optB88-vdW predicts that a substitutional Pb impurity at the In site (site 3 of 3) in yttrium indium gallium nitride YIn6GaN8 (P-42m) (1 in every 12 substituted) (remark: doubtful: it includes the strain energy of another functional's geometry) has a substitution energy of 1.65 eV.

BEEF-vdW gives a substitutional Pt impurity at the Au site (5-fold site) in La-Ir-Au-Ga compound La2IrAu3Ga4 (C222) (1 in every 9 substituted) (remark: doubtful: it includes the strain energy of another functional's geometry) a substitution energy of -0.94 eV.

LDA gives a substitutional Ir impurity at the Pt site in Ca-Rh-Pt compound Ca2RhPt3 (R-3m) (1 in every 12 substituted) (remark: doubtful: it includes the strain energy of another functional's geometry) a substitution energy of 0.74 eV.

PET-OMAD-S (machine-learned potential) predicts that a substitutional Cl impurity at the Se site (4-fold site) in barium scandium copper selenide BaScCuSe3 (Cmcm) (1 in every 18 substituted) has a substitution energy of -0.01 eV.

r²SCAN gives a substitutional Au impurity at the Co site in manganese cobalt germanide Mn2CoGe (F-43m) (1 in every 8 substituted) (remark: doubtful: the cells may be in different spin or electronic states, so their differences needn't come from the stated change) a substitution energy of -0.23 eV.

GGA-PBEsol predicts that Ag substituting for Zn in Ca3Pt7Zn2 (C2/m) (1 in 6) has a substitution energy of 1.15 eV.

r2SCAN+SOC predicts that a substitutional Ti impurity at the Sc site in Sc-Ir-Au compound ScIrAu2 (P4/mmm) (1 in every 8 substituted) (remark: doubtful: it includes the strain energy of another functional's geometry) has a substitution energy of 1.22 eV.

r2SCAN+D3(BJ) gives a substitutional Ba impurity at the W site (5-fold site) in triclinic La2W2O9 (1 in every 4 substituted) a substitution energy of 8.29 eV.

r²SCAN gives a substitutional Zn impurity at the Cu site in Nb-Pt-Cu compound NbPtCu4 (F-43m) (1 in every 16 substituted) a substitution energy of -0.23 eV.

r2SCAN+rVV10 predicts that a substitutional Al impurity at the Ga site in magnesium iridium gallium boride Mg2Ir5GaB2 (P4/mbm) (1 in every 4 substituted) has a substitution energy of -0.76 eV.

r²SCAN predicts that Rb substituting for Cs in CsK2Au3Sb2 (R-3m) (1 in 4) has a substitution energy of 0.14 eV.

HSE predicts that a substitutional Co impurity at the Pt site in damiaoite (PtIn2) (1 in every 8 substituted) has a substitution energy of 2.84 eV.

GAM gives Ni substituting for Au (8-fold site) in Ca2Au3Zn4Sn (C222) (1 in 9) (remark: doubtful: it includes the strain energy of another functional's geometry) a substitution energy of 0.36 eV.

BLYP predicts that N substituting for Te (3-fold site) in Mo3Te4 (R-3) (1 in 16) (remark: doubtful: it includes the strain energy of another functional's geometry) has a substitution energy of 0.43 eV.

r2SCAN+D3(BJ) predicts that a substitutional I impurity at the Cl site in BaBi4O6Cl2 (I4/mmm) (1 in every 4 substituted) has a substitution energy of 0.85 eV.

vdW-DF2 predicts that a substitutional S impurity at the Sb site in In3AlAs3Sb (Pmm2) (1 in every 4 substituted) (remark: doubtful: it includes the strain energy of another functional's geometry) has a substitution energy of -0.97 eV.